DFT-LDA predicts that rutile TiO$_2$ codoped with 2 Y_Ti and 1 W_Ti per 8 f.u. (stress-free Imm2 phase, lowest-energy configuration sampled, parent rutile axes ordered a ≤ b) (remark: not checked against measurements; undoped rutile TiO2 comes out much too soft; includes local shifts around the defects) has an average polar shift of Ti in the a direction of 0.032 Å, an average b-axis polar displacement of titanium atoms of 0.032 Å and an average polar displacement of Ti along c of 0.000 Å.
r2SCAN-D4//PBE0-D3(BJ) gives the gas-phase reaction Hf(OiPr)4 + NH3 → Hf(NH2)(OiPr)3 + iPrOH (remark: not checked against measurements; the saddle lies below the separated products; the barrier from the reactants' complex may be much higher) a one-step activation enthalpy at 298 K relative to the separated reactants of 30.9 kJ/mol.
transition-state theory on ωB97M-V//PBE0-D3(BJ) gives the gas-phase reaction SnCl3(NEtMe) → SnCl3(NHMe) + C2H4 (remark: not checked against measurements) a log10 of the high-pressure-limit unimolecular rate constant k∞ in s⁻¹ at 200 °C of -19.0, a log10 of the high-pressure-limit unimolecular rate constant k∞ in s⁻¹ at 300 °C of -13.3 and a log10 of the high-pressure-limit unimolecular rate constant k∞ in s⁻¹ at 400 °C of -9.3.
HSE gives a single P atom adsorbed on a suspended h-BN monolayer (remark: lacks dispersion, which matters here; such sites, shapes and spins missed their lab check) a nearest-neighbour P–N distance in charge state 0 of 4.08 Å and a net atomic charge of P from Bader analysis, charge state 0 of 0.01 e.
r2SCAN+rVV10 predicts that SiMe2Cl2 adsorbed on bare Ru(0001) (non-dissociative adsorption, θ = 0.99 nm⁻²) (remark: this method missed its lab check; at best metastable, as a reacted form is lower in r2SCAN+rVV10) has an adsorption energy, defined as E(adsorbate/surface) − E(surface) − E(free adsorbate) of -0.90 eV.
GGA-PBEsol predicts that Si at the Σ7 (321)[-111] symmetric tilt grain boundary in bcc Mo (one solute atom per 0.93 nm²) (remark: the same calculation in r2SCAN missed its lab check) has a min E$_{seg}$ vs. substitutional solute in bulk Mo (E$_{seg}$ < 0: segregation favored) of -0.92 eV.
PBEsol + transition-state theory with r2SCAN vibrations gives Ni2Al3 [P-3m1] (0.2 at.% excess Ni) (remark: the same calculation in r2SCAN missed its lab check on diffusion in compounds; leaves out a mechanism that could be faster; a lower path may exist) an E$_a$ of Ni net-transport diffusivity (not tracer) at 300 °C, ∥ c of 3.86 eV, a log₁₀(D$_c$ / cm² s⁻¹) for net Ni transport at 100 °C (non-tracer) of -50.1, a log₁₀(D$_c$ / cm² s⁻¹) for net Ni transport at 300 °C (non-tracer) of -31.9 and a log₁₀(D$_c$ / cm² s⁻¹) for net Ni transport at 400 °C (non-tracer) of -26.9.
transition-state theory on r2SCAN+rVV10 predicts that the reaction O-H* + Hf(MeCp)2Me2 → O-Hf(MeCp)2Me* + CH4 (Hf(MeCp)2Me2 = dimethylbis(methylcyclopentadienyl)hafnium) on amorphous HfO$_2$ with 6.7 OH/nm² (1.19 nm² surface unit cell, gas-phase pressure of 10 Pa) (remark: this method missed its lab check on sticking probabilities; a higher saddle may lie on the way; an approximate top, which may be no true saddle; crowded by its periodic images; one patch of a glass that a learned potential made) has a log10 of the net rate per site in s⁻¹ at 150 °C, ignoring competing reactions of 1.1, a log10 of the net rate per site in s⁻¹ at 250 °C, ignoring competing reactions of 1.5, a log10 of the net rate per site in s⁻¹ at 350 °C, ignoring competing reactions of 0.8 and a log10 of the net rate per site in s⁻¹ at 450 °C, ignoring competing reactions of 0.3.
LAK on r2SCAN geometries predicts that an O atom (bonded to 2 Ga and 1 Zn; to 1 In and 2 Ga without the defect; 2.88 Å from the defect) at interstitial H (charge -1; as a hydroxyl; nearest metals In at 2.5 Å, In at 2.6 Å, Zn at 2.6 Å, Zn at 2.8 Å and In at 2.9 Å) in amorphous In-Ga-Zn oxide (In:Ga:Zn = 1:1:2) (remark: such values missed their lab check; a learned potential made the glass; metals trap two of the electrons, and in HSE06 such forms are almost never as stable as charge +1; the sign means little, as η is near 1) has a NQCC C_Q for ¹⁷O of -4.31 MHz.
r2SCAN+rVV10 gives a surface Zr atom (bonded to 6 O, and to Xe of the adsorbate; 1.2 Å below the adsorbate-free surface's top heavy atom) beside reacted XeF2 (split into Xe (on Zr) and 2 × F (on Zr)) on bare m-ZrO$_2$($\bar{1}$11) surface (at a coverage of 0.75/nm²) (remark: other products may be lower) a shortest Zr–O bond of 1.99 Å, a d$_{max}$(Zr–O) of 2.29 Å and a r(Zr_surf–Xe_ads) of 3.34 Å.
r2SCAN+rVV10 predicts that (tert-butyl)(dimethylamino)dimethylsilane adsorbed on amorphous Al$_2$O$_3$ with 7.2 OH/nm² (lateral cell area: 1.11 nm²) (remark: one patch of a glass that a learned potential made; the slab has a lower form) has a difference in cell dipole moment, after minus before adsorption (positive if its positive end points outward) of 0.22 e Å, a ZPE correction to the adsorption energy of 0.06 eV and a harmonic adsorption entropy at 250 °C and 1 bar of -211 J/(mol K).
CCSD(T)//ωB97X-D3(BJ) predicts that the gas-phase ion-pair dissociation e⁻ + SiHCl$_2$ → SiCl$_2$⁺ + H⁻ + e⁻ (remark: not checked against measurements) has an E$_{th}$ (thermochemical, 0 K) of 10.89 eV.